Calculated properties

r2SCAN+rVV10 gives the reaction O-H* + SiH4 → O-SiH3* + H2 (first ligand exchange) on amorphous SiO$_{2}$ with 4.1×10¹⁴ OH/cm² (1.45 nm² slab cell) (remark: this method missed its lab check on barriers; one patch of a glass that a learned potential made) an E$_{a}$ (relative to the adsorbed state) of 1.50 eV, an apparent barrier referenced to separated reactants of 1.17 eV, a barrier for the back reaction of the adsorbed products of 2.03 eV and an energetic span δE, max(E$_{j}$ − E$_{i}$) with state j after state i, desorption included of 1.50 eV.